Simulation summary

With r2SCAN, we obtain for hexagonal Ag₆AuIn (space group P6̄m2) a mean atoms-in-molecules (AIM) basin volume for Ag of 17.3 Å³, a mean atoms-in-molecules (AIM) basin volume for Au of 20.4 Å³ and a mean atoms-in-molecules (AIM) basin volume for In of 18.0 Å³.

Calculations on monoclinic La₆CSe₅ (space group C2/m) with r²SCAN+rVV10 yield a mean atoms-in-molecules (AIM) basin volume for La of 23.1 Å³, a mean atoms-in-molecules (AIM) basin volume for C of 22.7 Å³ and a mean atoms-in-molecules (AIM) basin volume for Se of 32.6 Å³.

With r2SCAN, we obtain for monoclinic Ba₁₂Au₅O₂ (space group C2/m) a mean atoms-in-molecules (AIM) basin volume for Ba of 38.5 Å³, a mean atoms-in-molecules (AIM) basin volume for Au of 54.6 Å³ and a mean atoms-in-molecules (AIM) basin volume for O of 19.1 Å³.

With r²SCAN+rVV10, we obtain for SrAgScTe3 (space group Cmcm) a mean atoms-in-molecules (AIM) basin volume for Ag of 21.2 Å³, a mean atoms-in-molecules (AIM) basin volume for Sr of 20.4 Å³, a mean atoms-in-molecules (AIM) basin volume for Sc of 12.3 Å³ and a mean atoms-in-molecules (AIM) basin volume for Te of 39.6 Å³.

With r2SCAN, we obtain for orthorhombic LaCu₁₀In (space group Pmmm) a mean atoms-in-molecules (AIM) basin volume for La of 20.6 Å³, a mean atoms-in-molecules (AIM) basin volume for Cu of 13.6 Å³ and a mean atoms-in-molecules (AIM) basin volume for In of 19.4 Å³.

Calculations on monoclinic Ba₅YS₆ (space group C2/m) with r²SCAN+rVV10 yield a mean atoms-in-molecules (AIM) basin volume for Ba of 27.6 Å³, a mean atoms-in-molecules (AIM) basin volume for Y of 15.8 Å³ and a mean atoms-in-molecules (AIM) basin volume for S of 34.4 Å³.

Calculations on triclinic TbWO₄Br (space group P1̄) with r2SCAN yield a mean atoms-in-molecules (AIM) basin volume for Tb of 14.4 Å³, a mean atoms-in-molecules (AIM) basin volume for W of 11.1 Å³, a mean atoms-in-molecules (AIM) basin volume for O of 16.0 Å³ and a mean atoms-in-molecules (AIM) basin volume for Br of 35.7 Å³.

Calculations on NiRuP (space group P4/nmm) with r2SCAN yield a mean atoms-in-molecules (AIM) basin volume for Ni of 11.0 Å³, a mean atoms-in-molecules (AIM) basin volume for Ru of 15.0 Å³ and a mean atoms-in-molecules (AIM) basin volume for P of 12.4 Å³.

With r2SCAN, we obtain for ScPtZn2 (space group Fm-3m) a mean atoms-in-molecules (AIM) basin volume for Sc of 10.4 Å³, a mean atoms-in-molecules (AIM) basin volume for Pt of 23.4 Å³ and a mean atoms-in-molecules (AIM) basin volume for Zn of 13.6 Å³.

With r2SCAN, we obtain for cubic Cs₃(BH₄)(B₁₂H₁₂) (space group P23) a mean atoms-in-molecules (AIM) basin volume for Cs of 41.0 Å³, a mean atoms-in-molecules (AIM) basin volume for B of 6.7 Å³ and a mean atoms-in-molecules (AIM) basin volume for H of 12.8 Å³.

Calculations on monoclinic CuBeGaSe₃ (space group Cm) with r2SCAN yield a mean atoms-in-molecules (AIM) basin volume for Cu of 15.0 Å³, a mean atoms-in-molecules (AIM) basin volume for Be of 2.5 Å³, a mean atoms-in-molecules (AIM) basin volume for Ga of 14.4 Å³ and a mean atoms-in-molecules (AIM) basin volume for Se of 29.7 Å³.

Calculations on Ta2Ga3Al3 (space group P-4m2) with r2SCAN yield a mean atoms-in-molecules (AIM) basin volume for Ta of 19.2 Å³, a mean atoms-in-molecules (AIM) basin volume for Ga of 17.1 Å³ and a mean atoms-in-molecules (AIM) basin volume for Al of 11.7 Å³.

With r²SCAN+rVV10, we obtain for monoclinic Y₄SiSbSe₂ (space group P2/m) a mean atoms-in-molecules (AIM) basin volume for Y of 16.2 Å³, a mean atoms-in-molecules (AIM) basin volume for Si of 34.8 Å³, a mean atoms-in-molecules (AIM) basin volume for Sb of 38.9 Å³ and a mean atoms-in-molecules (AIM) basin volume for Se of 33.4 Å³.

With r2SCAN, we obtain for AgCoSe2 (space group C2/m) a mean atoms-in-molecules (AIM) basin volume for Ag of 25.2 Å³, a mean atoms-in-molecules (AIM) basin volume for Co of 10.2 Å³ and a mean atoms-in-molecules (AIM) basin volume for Se of 22.4 Å³.

With r2SCAN, we obtain for orthorhombic Nb₁₂PtSn₃ (space group Pmmm) a mean atoms-in-molecules (AIM) basin volume for Nb of 16.9 Å³, a mean atoms-in-molecules (AIM) basin volume for Pt of 23.4 Å³ and a mean atoms-in-molecules (AIM) basin volume for Sn of 22.2 Å³.

With r2SCAN, we obtain for orthorhombic ScAg₂Sn (space group Pmmn) a mean atoms-in-molecules (AIM) basin volume for Sc of 12.4 Å³, a mean atoms-in-molecules (AIM) basin volume for Ag of 21.3 Å³ and a mean atoms-in-molecules (AIM) basin volume for Sn of 25.7 Å³.

Calculations on tetragonal Ti₃Mn₅B₂ (space group P4/mbm) with r2SCAN yield a mean atoms-in-molecules (AIM) basin volume for Ti of 10.3 Å³, a mean atoms-in-molecules (AIM) basin volume for Mn of 13.5 Å³ and a mean atoms-in-molecules (AIM) basin volume for B of 10.3 Å³.

Calculations on monoclinic TaNi₂Se₆ (space group C2/m) with r²SCAN+rVV10 yield a mean atoms-in-molecules (AIM) basin volume for Ni of 10.4 Å³, a mean atoms-in-molecules (AIM) basin volume for Ta of 13.2 Å³ and a mean atoms-in-molecules (AIM) basin volume for Se of 25.1 Å³.

Calculations on orthorhombic Rb₂NaInP₂ (space group Ibam) with r²SCAN+rVV10 yield a mean atoms-in-molecules (AIM) basin volume for Rb of 30.4 Å³, a mean atoms-in-molecules (AIM) basin volume for Na of 9.8 Å³, a mean atoms-in-molecules (AIM) basin volume for In of 20.6 Å³ and a mean atoms-in-molecules (AIM) basin volume for P of 40.3 Å³.

With r2SCAN, we obtain for monoclinic CuAuZn₄ (space group C2/m) a mean atoms-in-molecules (AIM) basin volume for Cu of 13.2 Å³, a mean atoms-in-molecules (AIM) basin volume for Au of 20.1 Å³ and a mean atoms-in-molecules (AIM) basin volume for Zn of 12.7 Å³.

With r2SCAN, we obtain for cubic Mg₆Sb₂PN (space group Fm3̄m) a mean atoms-in-molecules (AIM) basin volume for Mg of 6.3 Å³, a mean atoms-in-molecules (AIM) basin volume for Sb of 49.8 Å³, a mean atoms-in-molecules (AIM) basin volume for P of 34.2 Å³ and a mean atoms-in-molecules (AIM) basin volume for N of 21.6 Å³.

Calculations on triclinic MgAu₈Al₂ (space group P1̄) with r2SCAN yield a mean atoms-in-molecules (AIM) basin volume for Mg of 5.9 Å³, a mean atoms-in-molecules (AIM) basin volume for Au of 21.7 Å³ and a mean atoms-in-molecules (AIM) basin volume for Al of 6.0 Å³.

Calculations on LiTiTe2 (space group P-3m1) with r2SCAN yield a mean atoms-in-molecules (AIM) basin volume for Li of 3.9 Å³, a mean atoms-in-molecules (AIM) basin volume for Ti of 11.9 Å³ and a mean atoms-in-molecules (AIM) basin volume for Te of 39.9 Å³.

Calculations on tetragonal LaScO₃ (space group I4/mcm) with r2SCAN yield a mean atoms-in-molecules (AIM) basin volume for La of 18.6 Å³, a mean atoms-in-molecules (AIM) basin volume for Sc of 7.8 Å³ and a mean atoms-in-molecules (AIM) basin volume for O of 13.2 Å³.